How well do first-principles methods describe PbI2 (P-3m1)?

Band gap: measured: 2.4 eV (approximate); 2.32 eV (298 K, direct); 2.55 eV (2H, single crystal, 4.5 K, extrapolated from n = 2, 3 exciton lines, E perpendicular to c, exciton series limit) | calculated: DFT (PBE) 2.43 eV; HSE06+D3 2.80 eV; DFT (LDA) 1.91 eV; DD-RSH-CAM 3.17 eV; an optimally tuned hybrid with spin-orbit coupling 2.37 eV